Computed values

Within DFT-r2SCAN, MnPt7Si2 (I4/mmm) (-3% uniaxial strain along [001], other dimensions held) is found to have a total magnetic moment per atom of 0.45 Bohr magnetons per atom.
Within DFT-PBEsol, Ir2Ta (P6422) is found to have a V/N of 15.4 A^3/atom.
Within DFT-PBEsol, FeNTi2 (P63/mmc) is found to have a longitudinal sound velocity v_l (polycrystalline) of 6.901 km s⁻¹, an isotropic aggregate V_S of 3.562 km s⁻¹ and a Θ_D (elastic) of 529.1 K.
F6MnTl (R-3) was studied in DFT-r2SCAN, where its average DOS within approximately ±0.2 eV of the Fermi level equals 0.197 states/eV per atom, its spin polarisation near the Fermi level equals -1.58 %, its Hill-averaged shear modulus G_H equals 14.00 GPa, its E_VRH equals 29.91 GPa, its elastic stiffness constant C11 equals 27.27 GPa and its elastic stiffness constant C12 equals -9.49 GPa.
CaMgMo2N6 (P1) (+1% (010) biaxial strain) was studied in SCAN, where its directionally averaged hole effective mass (harmonic mean) equals 1.082 m0.
NiCu5 (R32) was studied in DFT-PBEsol, where its V/N equals 11.1 A^3/atom.
Within DFT-HSE06, MnNbPd6 (P4/mmm) (at p = 10 GPa) is found to have a bulk modulus of 227 GPa.
AgHf2 (Cmmm) was studied in DFT-r2SCAN, where its V/N equals 20.1 A^3/atom.
Within DFT-HSE06, Cu2Al3 (I4/mmm) is found to have an average DOS within approximately ±0.2 eV of the Fermi level of 0.292 states/eV per atom.
nickel orthogermanate (Ni2GeO4) (Fd-3m) was studied in DFT-r2SCAN, where its Hill-averaged shear modulus G_H equals 89.00 GPa, its E_VRH equals 234.0 GPa, its elastic stiffness constant C11 equals 319.9 GPa, its elastic stiffness constant C12 equals 156.1 GPa, its elastic stiffness constant C44 equals 94.08 GPa and its largest atomic spin magnetic moment equals 1.677 μB. Measurements on it find an ordered moment of 2.2 μB (spinel, for Ni, neutron diffraction).
BeCdHgS3 (Cm) was studied in DFT-r2SCAN, where its m_e* equals 0.19 m0.
GeO4Sc2 (Fd-3m) was studied in DFT (LDA) (remark: doubtful: it includes the strain energy of another functional's geometry), where its ΔE_f equals -3.03 eV/atom.
Within rev-vdW-DF2, TaW2S4Se2 (Cm) is found to have a shortest W–neighbor distance in the first coordination shell of 2.401 Å and a longest W bond length in the first coordination shell of 2.558 Å.
Co6RhRu (Pmm2) (+2% equibiaxial strain in (001), other strain components zero) was studied in DFT-r2SCAN, where its average DOS within approximately ±0.2 eV of the Fermi level equals 0.979 states/eV per atom, its spin polarisation near the Fermi level equals -36.50 % and its largest atomic spin magnetic moment equals 1.942 μB.
monoclinic Cu2S3Si was studied in DFT-r2SCAN, where its directionally averaged hole effective mass (harmonic mean) equals 0.715 m0.
Cu6GeWSe8 (F-43m) was studied in PET-OMAD-S (machine-learned potential), where its V/N equals 21.1 A^3/atom.
GeHfS2Te2 (P-3m1) was studied in rev-vdW-DF2, where its average DOS within approximately ±0.2 eV of the Fermi level equals 0.310 states/eV per atom.
Within DFT-r2SCAN, Al2As5In6Sb3 (R3m) (at p = 2 GPa) is found to have an a-axis lattice constant of 4.318 Å, a lattice parameter c of 84.80 Å, a crystallographic density D_x of 5.395 g/cm^3, a mean nearest-neighbour (NN) spacing of 2.606 Å, a shortest In–neighbor distance in the first coordination shell of 2.604 Å and a longest In bond length in the first coordination shell of 2.793 Å.
Within vdW-DF3-opt1, Al2Pd (Fm-3m) is found to have a V/N of 17.1 A^3/atom.
Ir2Ni (Cmmm) was studied in MACE-MPA-0 (machine-learned potential), where its V/N equals 13.5 A^3/atom.
tetragonal caesium lead bromide (uniaxially strained by -1% along [100]) was studied in DFT-HSE06, where its lattice parameter c equals 6.040 Å, its crystallographic density D_x equals 4.677 g/cm^3, its mean nearest-neighbour (NN) spacing equals 3.154 Å, its shortest Pb–neighbor distance in the first coordination shell equals 3.003 Å, its longest Pb bond length in the first coordination shell equals 3.020 Å and its average strain perpendicular to the loading direction equals 0.355 %. As measured, unstrained CsPbBr3 (orthorhombic, Pnma) has a density of 4.86 g/cm³.
HgMgO4Zn2 (I-42m) was studied in MACE-MPA-0 (machine-learned potential), where its V/N equals 13.6 A^3/atom.
Ge2H6O2S (Cmcm) was studied in r2SCAN+D3(BJ), where its m_e* equals 0.78 m0.
Ag2AlLaPb (I4mm) (ordered I4mm structure with 50% unlike-atom pairs) was studied in DFT-r2SCAN, where its crystallographic density D_x equals 8.220 g/cm^3, its mean nearest-neighbour (NN) spacing equals 2.796 Å, its a-axis lattice constant equals 6.527 Å and its lattice parameter c equals 22.33 Å.
SbSrTi (I4/mmm) was studied in SevenNet-l3i5 (machine-learned potential) (remark: doubtful: it relaxed to a cell whose proportions differ from the given one's by over 8%), where its bulk modulus equals 39 GPa.
Within HSE06+D3(BJ), C48H20Cl4 (P-1) is found to have a calculated lowest direct band-gap energy E_dir of 2.817 eV.
Fe2CoNi (I4/mmm) was studied in vdW-DF2, where its average DOS within approximately ±0.2 eV of the Fermi level equals 1.154 states/eV per atom, its average Fermi velocity equals 2.593 10⁵ m/s, its spin polarisation near the Fermi level equals -63.46 % and its largest atomic spin magnetic moment equals 2.622 μB.
KMn3O6 (C2/m) was studied in DFT-PBEsol, where its largest atomic spin magnetic moment equals 2.515 μB.
Pb2GeO4 (I4/mmm) was studied in DFT-r2SCAN, where its V/N equals 13.6 A^3/atom.
Within PET-OMAD-S (machine-learned potential), Ag5Mg3 (C2/m) (remark: without LO-TO splitting) is found to have a maximum zone-center phonon frequency (no LO-TO splitting) of 276 cm^-1.
Within DFT-r2SCAN, Ag6AlCo (P4/mmm) (remark: doubtful: it includes the strain energy of another functional's geometry) is found to have a ΔE_f of 0.12 eV/atom.
TaZn3 (P-6m2) was studied in DFT-PBEsol, where its Θ_D (elastic) equals 263.9 K.